Calculated properties

Compound, Space group, Case, Theory, Longest distance from Re to its first shell of neighbours [Å], Strain normal to the (001) plane [%]
Ba2ReH7, "Cm, No. 8", (001) in-plane biaxial strain of -0.8%, r²SCAN, 1.789, 0.583